Calculations on the (11-20) surface of Al2GaP2As (space group P3m1) (3.9 Å film) with optB88-vdW (remark: doubtful: it includes the strain energy of another functional's geometry) yield a surface energy of 0.79 J/m2.
With PET-OMat-S (machine-learned potential), we obtain for a neutral missing Ni atom (next to 2 As, 2 Ni and 4 P) in Ni2PAs (space group #12) (pure-element reservoirs, 32-atom supercell) an E_f of 1.05 eV.